DFT results

The (100) surface plane of strontium zincate (SrZnO$_2$) (Pnma, #62) (14.5-Å-thick slab) was studied in r²SCAN+SOC, where its ionization potential (IP) equals 5.19 eV. Within r2SCAN, a neutral Si vacancy in Lu5Si3 (P63/mcm) (32-atom cell) is found to have an average nearest-neighbor outward relaxation at the defect site of 0.022 angstrom and a maximum host-atom displacement Δr$_{max}$ of 0.134 angstrom. Cd$_8$MgS$_2$Se$_4$SnTe$_4$ (P2/m, #10) was studied in PBEsol, where its E$_f$ equals -0.45 eV/atom. Cu$_3$Mo$_2$O$_{12}$W$_2$Y (C2/m, #12) was studied in EV93, where its net magnetic moment μ equals 0.21 μB per atom. The (010) surface of TaRhP (Pnma) (7.5 Å film) was studied in r²SCAN+SOC, where its E$_{vac}$ − E$_F$ equals 4.57 eV. NbMo3 (Fm-3m) was studied in PBEsol, where its c$_{44}$ equals 89.28 GPa, its Poisson's ratio (Voigt–Reuss–Hill average) equals 0.310, its speed of sound (longitudinal, polycrystalline) equals 6.354 km/s, its v$_t$ (polycrystal) equals 3.334 km/s and its Θ$_D$ (elastic) equals 442.5 K. Within r2SCAN, Ag substituting for Cu in ZrCuGe2 (P4/nmm) (1 in 8) is found to have a D(E) averaged from about 0.4 eV below to about 0.4 eV above E$_F$ of 0.369 states/eV per atom. A neutral P vacancy (V$_{\mathrm{P}}$) (next to 4 Al) in Al$_2$InN$_2$P (Cm, #8) (periodic cell with 36 atoms) was studied in mBEEF, where its net μ$_{spin}$ per cell equals 1 Bohr magnetons and its maximum local spin moment equals 0.118 Bohr magnetons. Within HSE06, Ca2Cu3O5 (Cmmm) is found to have a D(E) averaged from about 0.4 eV below to about 0.4 eV above E$_F$ of 0.201 states/eV per atom. Al$_2$GaInN$_3$P (Cm, #8) was studied in PBEsol+D3(BJ) (remark: doubtful: it includes the strain energy of another functional's geometry), where its ΔH$_{mix}$ relative to Ga$_2$Al$_2$N$_3$P (Cmm2) and In$_2$Al$_2$N$_3$P (Cmm2) equals 12.36 meV/atom. Al$_3$Ga$_3$Sr$_4$ (Amm2, #38) was studied in AM05, where its D(E) averaged from about 0.4 eV below to about 0.4 eV above E$_F$ equals 0.639 states/eV per atom. S substituting for F in Cs2NaAlF6 (Fm-3m) (1 in 24) was studied in r²SCAN+rVV10, where its theoretical largest energy gap near the Fermi level equals 4.901 eV and its theoretical energy of the lowest unoccupied state relative to the highest occupied state equals 0.000 eV.